First-principles data

Calculations on Zr4ZnInC2 (P-6m2) with HSE06 hybrid DFT yield a mean density of states in a window of roughly ±0.4 eV centred on E_F of 0.425 states/eV per atom.
With vdW-DF3-opt2, we obtain for Hf on the Ti site (Hf_Ti) in Ti8Co2PdSb4 (C2, no. 5) (1 in every 16 substituted) a mean density of states in a window of roughly ±0.4 eV centred on E_F of 0.957 states/eV per atom.
With MS-PBEl, we obtain for a neutral vacant Ir site (Vac_Ir) (site 1 of 2) in Y5Ir4Pd (P4/mmm, no. 123) (supercell size: 40 atoms) a mean density of states in a window of roughly ±0.4 eV centred on E_F of 0.514 states/eV per atom.
With HSE06 hybrid DFT, we obtain for Ru on the Ti site (Ru_Ti) in Ti2AlC MAX phase (1 in every 16 substituted) a mean density of states in a window of roughly ±0.4 eV centred on E_F of 0.317 states/eV per atom.